Computed values

HfO2 with an O vacancy on a threefold site next to Ti and Sr (Δμ(O) = −1 eV) was studied in VASP (PBEsol, Makov-Payne), where its thermal ionization energy of the first trapped electron equals 1.01 eV and its BE equals 2.67 eV.